Computed values

formula & space group & theory & calculated E$_g$ [eV] \\
\hline
SrGa$_2$Se$_4$ & I422 & HSE06 hybrid DFT & 2.76 \\